Pd6AlSb in Amm2, #38
functional: r²SCAN
ρ: 10.65 g/cm3
mean nearest-neighbor separation: 2.731 Å
unit cell dimension a: 7.871 Å
lattice constant b: 5.582 Å
cell length c: 16.77 Å

CoPt2Cu in P4/mmm
functional: GGA-PBEsol
ρ: 16.25 g/cm3
mean nearest-neighbor separation: 2.609 Å
unit cell dimension a: 2.699 Å
cell length c: 7.190 Å
mean distance d_avg of the 12 nearest atoms from the Cu site: 2.666 Å

HfCo2Ga in P42/mmc, #131
functional: GGA-PBEsol
ρ: 11.46 g/cm3
mean nearest-neighbor separation: 2.558 Å
unit cell dimension a: 5.954 Å
cell length c: 5.984 Å

PbH4O2Br2 in C2/m, #12
functional: GGA-PBEsol
ρ: 3.619 g/cm3
mean nearest-neighbor separation: 1.449 Å
cell length c: 4.353 Å
conventional-cell β: 112.8 degrees
mean distance d_avg of the 2 nearest atoms from the Pb site: 2.502 Å